TiSi2 in Cmcm, interstitial C next to a vacancy of Ti, in a hole beside the vacant site; DFT-r2SCAN (remark: not checked against measurements); formation energy relative to that of another arrangement of the same pair: -0.06 eV; formation energy relative to that of C's most stable site (extreme Ti-rich limit, where a native defect costs no energy): 2.86 eV; formation energy relative to that of C's most stable site (extreme Si-rich limit, where a native defect costs no energy): 0.00 eV; formation energy relative to that of C's most stable site (chemical potentials midway between their two extremes): 1.04 eV